Calculated properties

1. Sr2CuAu3As4 in P-4m2: r2SCAN meta-GGA electrons per atom (filled shells, As 4p) 4.0, band centre from the Fermi level (filled shells, As 4p) -3.60 eV
2. Fe$_2$(HPO$_3$)F$_2$ in Pnma, orthorhombic: r2SCAN+U electrons per atom (filled shells, Fe 3d) 6.1, band centre from the valence band top (filled shells, Fe 3d) -3.35 eV, electrons per atom (filled shells, H 1s) 1.0, band centre from the valence band top (filled shells, H 1s) -5.81 eV, electrons per atom (filled shells, P 3p) 1.5, band centre from the valence band top (filled shells, P 3p) -7.11 eV
3. CsZnPdF5 (cesium zinc palladium fluoride) in Imma: r2SCAN meta-GGA electrons per atom (filled shells, Cs 5p) 6.0, band centre from the valence band top (filled shells, Cs 5p) -7.22 eV, electrons per atom (filled shells, Zn 3d) 9.9, band centre from the valence band top (filled shells, Zn 3d) -4.98 eV, electrons per atom (filled shells, Pd 4d) 8.4, band centre from the valence band top (filled shells, Pd 4d) -2.16 eV
4. NbPd$_9$Cu$_2$ in P4/mmm, tetragonal: r2SCAN meta-GGA electrons per atom (filled shells, Nb 4d) 3.9, band centre from the Fermi level (filled shells, Nb 4d) -3.40 eV, electrons per atom (filled shells, Pd 4d) 9.3, band centre from the Fermi level (filled shells, Pd 4d) -2.88 eV, electrons per atom (filled shells, Cu 3d) 9.8, band centre from the Fermi level (filled shells, Cu 3d) -2.09 eV
5. MgCu$_8$Zn$_2$ in Immm, orthorhombic: r2SCAN meta-GGA electrons per atom (filled shells, Cu 3d) 9.8, band centre from the Fermi level (filled shells, Cu 3d) -3.15 eV, electrons per atom (filled shells, Zn 3d) 10, band centre from the Fermi level (filled shells, Zn 3d) -7.65 eV
6. Ba4LaIn5 in P4/mmm: r2SCAN meta-GGA electrons per atom (filled shells, In 5s) 1.6, band centre from the Fermi level (filled shells, In 5s) -5.06 eV, electrons per atom (filled shells, In 5p) 2.5, band centre from the Fermi level (filled shells, In 5p) -1.12 eV
7. NiRhGaAl in Pmmm: r2SCAN meta-GGA electrons per atom (filled shells, Ni 3d) 8.9, band centre from the Fermi level (filled shells, Ni 3d) -2.35 eV, electrons per atom (filled shells, Rh 4d) 8.5, band centre from the Fermi level (filled shells, Rh 4d) -3.44 eV, electrons per atom (filled shells, Ga 4s) 1.0, band centre from the Fermi level (filled shells, Ga 4s) -8.27 eV
8. Fr$_2$AgCl$_4$ in P4/mmm, tetragonal: r2SCAN+rVV10 electrons per atom (filled shells, Ag 4d) 9.5, band centre from the valence band top (filled shells, Ag 4d) -3.59 eV, electrons per atom (filled shells, Cl 3p) 5.6, band centre from the valence band top (filled shells, Cl 3p) -1.92 eV